First-principles data

Q: What does r2SCAN on HSE06 geometries give for Re on the Si site (ReSi) in α-quartz SiO$_2$ (charge +1, spin 1, about C2 symmetry, nucleus: O with 2 Si at 1.60 to 1.62 Å, 3.99 Å from the atom with the most spin, mean of 2 alike)?
A: The ¹⁷O quadrupolar coupling constant C$_Q$ is -5.17 MHz and the spin density integrated over the atom's Voronoi cell is 0.003 electrons.